Computed values

When an O vacancy (charge +1; spin moment 1 μB; 4.4 Å into the amorphous Al2O3 from the interface; nearest its centre are Al at 1.9 Å, Al at 2.0 Å and Al at 2.1 Å) in a stack of amorphous-Al2O3/β-Ga2O3(-201) stack is calculated with PBEsol on HSE06 geometries (remark: atoms' shifts narrowly missed their lab check; one small model of the interface; the glass has partly ordered), the mean initial-state Al 2p core-electron binding energy shift (ΔCEBE) induced by the defect on 2 atoms lying 3.6 Å from its centre is 0.29 eV and the initial-state O 1s BE with the defect minus that without it, for one atom 3.7 Å from the defect center is 0.53 eV. We ran PBEsol on HSE06 geometries on interstitial O (charge 0; 2.3 Å into the amorphous Al2O3 from the interface; nearest its centre are O at 0.0 Å, O at 1.5 Å and Al at 1.9 Å) in a stack of amorphous Al2O3/amorphous InGaZnO4 heterostructure (remark: atoms' shifts narrowly missed their lab check; one small model of the interface; includes a wider rearrangement of the stack; atoms move off their sites) and found that its initial-state Al 2p BE with the defect minus that without it, for one atom 2.8 Å from the defect center is 0.24 eV, its defect-induced ΔE_B(O 1s) (initial state, one atom 2.8 Å from the defect center, lower of 2 distinct values there) is 0.43 eV, its initial-state ΔBE(O 1s) due to the defect (single atom, higher ΔBE of 2 site types 2.8 Å from defect center) is 0.80 eV, its initial-state O 1s BE with the defect minus that without it, for one atom 2.9 Å from the defect center is 0.33 eV, its defect-induced ΔE_B(O 1s) (initial state, one atom 3.0 Å from the defect center, lower of 2 distinct values there) is 0.02 eV and its initial-state ΔBE(O 1s) due to the defect (single atom, higher ΔBE of 2 site types 3.0 Å from defect center) is 0.28 eV.